DFT results

* Pd_4 on single-layer MoSe2, most stable isomer not lying flat on the surface: r2SCAN+rVV10 shortest Pd-Pd distance within the cluster 2.62 Å, shortest distance to a surface Se atom 2.36 Å, net Bader charge on the cluster 0.02 e, net Hirshfeld spin moment on the cluster 0.0 μB, adhesion energy against the free cluster frozen in this shape (positive if bound) 4.25 eV
* cluster of 3 Pd atoms on α-cristobalite SiO2(101) terminated by 2.4 OSi(CH3)3 and 2.4 OH groups per square nanometer, most stable isomer not lying flat on the surface: r2SCAN+rVV10 (remark: may include a change of the surface itself; an atom lies within the surface) shortest Pd-Pd distance within the cluster 2.46 Å, shortest distance to a surface H atom 1.80 Å, net Bader charge on the cluster 0.01 e, net Hirshfeld spin moment on the cluster 0.0 μB, adhesion energy against the free cluster frozen in this shape (positive if bound) 2.02 eV